Calculated properties

KNa2BiBr6 (R3) by r2SCAN+rVV10 → centroid of the occupied Br 4p PDOS (E_VBM = 0) -1.13 eV